Computed values

Calculations on VO(AsO4) in P21/c with r2SCAN yield a hole mass (at 13° from a) of 5.8 m_e, a hole mass (along b) of 15 m_e and a hole mass (at 13° from the normal to the ab plane) of 17 m_e.